formula	symmetry	theory	remark	hole effective mass mh* harmonically averaged over directions [m0]
Rb2MgZn2Se4	C2/m	r2SCAN-L	doubtful	1.257